Calculated properties

With LAK on r²SCAN geometries, we obtain for an O atom (bonded to 1 Ga and 3 Zn; 3.72 Å from the defect) at interstitial H (charge -1; as a hydroxyl; nearest metals Zn at 2.5 Å, Ga at 2.5 Å, Zn at 2.6 Å, Zn at 2.7 Å and Zn at 3.0 Å) in amorphous Ga-Zn oxide (Ga:Zn = 1:2) (remark: such values missed their lab check; a learned potential made the glass; metals trap two of the electrons, and in HSE06 such forms are almost never as stable as charge +1; includes a lasting rearrangement of the glass) a C_Q(¹⁷O) of 1.88 MHz.